First-principles data

MACE-MPA-0 (machine-learned potential) gives AgAsCaS<sub>4</sub> (space group I-4, #82) (remark: without LO-TO splitting) a highest optical phonon frequency at Γ of 363 cm⁻¹.
PBEsol+D3(BJ) predicts that AlNO<sub>4</sub> (space group P2<sub>1</sub>, #4) has a calculated E<sub>g</sub> (direct) of 5.807 eV.
rev-vdW-DF2 predicts that CdNi<sub>4</sub>Pd<sub>2</sub>Zn<sub>5</sub> (space group I4/mmm, #139) (remark: doubtful: it includes the strain energy of another functional's geometry) has a ΔE<sub>f</sub> of -0.3 eV/atom.
r2SCAN+D3(BJ) predicts that CsK3H4 (space group I4/mmm) has a CBM effective mass of 0.53 mₑ.